r²SCAN gives off-center N on the Si site in diplatinum silicide (space group I4/mmm, No. 139) (remark: not checked against measurements; only metastable, as the same atoms are lower as a pair) an E_f − E_f,min for N sites, Pt-rich limit bounded by zero native defect formation energy of 0.55 eV.